DFT results

[r²SCAN] Cr4FeIr4 (space group Imm2): elastic Debye temperature = 459.2 K
[MACE-MPA-0 (machine-learned potential)] Pt6Ag2Zn (space group Fmmm): elastic Debye temperature = 241.6 K
[r²SCAN] ScNiLiAl (space group Imm2): elastic Debye temperature = 499.5 K
[GGA-PBEsol] Ca2YAu3 (space group Cmmm): elastic Debye temperature = 202.0 K